{"formula": "bixbyite In2O3", "sg": "Ia-3", "case": "In-site Mg next to In-site Al, charge 0, spin 1/2, on the In site with 6 O at a mean 2.18 Å and the In site with 6 O at a mean 2.19 Å, about C1 symmetry, nucleus: In with 6 O at 2.12 to 2.26 Å, 2.26 Å from the atom with the most spin", "xc": "HSE06", "remark": "a lower, rearranged state exists; the isotropic part lacks core polarization", "principal ¹¹⁵In hyperfine value (smallest in size) [MHz]": -101, "principal ¹¹⁵In hyperfine value (middle in size) [MHz]": -101, "principal ¹¹⁵In hyperfine value (largest in size) [MHz]": -109}